HSE predicts that rhombohedral LuZnGaO4 in R3m, No. 160 has a calculated minimum vertical gap between the valence and conduction bands of 4.10 eV.
In experiments on LaAlO3 (R-3c), the thermal conductivity is 0.32 W/(cm K), or 32 W/(m K) (single crystal, substrate at superconducting YBCO bolometer operating temperature). Boltzmann equation in r²SCAN predicts that rhombohedral LaAlO3 in R-3c has an off-diagonal share of the lattice thermal conductivity at 300 K from r2SCAN Boltzmann transport of 8.00 %, a max/min LTC anisotropy at 300 K (DFT-r2SCAN + BTE) of 1.25, a 300 K lattice thermal conductivity (LTC) in the lowest-κ direction from r2SCAN Boltzmann transport calculations of 9.01 W/mK, a mean relative phonon linewidth at 300 K (r2SCAN) of 2.1 % and a BTE-calculated mean phonon thermal conductivity κ_ph at 300 K using the r²SCAN functional of 9.76 W/mK.
r²SCAN predicts that La4Pt3 in R-3c has a Drude plasma frequency calculated with r2SCAN of 1.89 eV, an electrical resistivity of a square nanowire 8 nm wide at 300 K (r2SCAN) of 195.7 μΩ·cm, a phonon contribution to the resistivity at 77 K (Ziman formula, r2SCAN meta-GGA) of 42.47 μΩ·cm, a Drude mean free time of electrons at 300 K from the r2SCAN functional of 7.3 fs, a temperature coefficient of the phonon-limited resistivity at 300 K in r2SCAN of 0.339 % per K and a resistivity anisotropy ρ_max/ρ_min of 1.19.
an optimally tuned hybrid gives monoclinic CaV2O6 (calcium metavanadate) in C2/m, No. 12 a calculated energy band gap of 5.23 eV.
r²SCANh predicts that RbTaS5 in P21/c has an ε_inf of 4.88, a minimum optical phonon frequency at q = 0 of 16 cm^-1 and an ω_max(Γ) with LO–TO splitting of 535 cm^-1.
r²SCAN predicts that a (001) slab of tetragonal Pt5GaP in P4/mmm, No. 123 has a surface energy γ of 1.41 J/m^2.
r²SCAN+rVV10 gives trigonal MgPt2Sn2 in P-3m1, No. 164 a net magnetic moment μ of 0.00 Bohr magnetons per atom.
a fit to the RPA's screening (on r²SCAN's bands) predicts that orthorhombic CuAlSeS in I2_12_12_1, No. 24 has an inverse screening length μ of 1.26 Å⁻¹.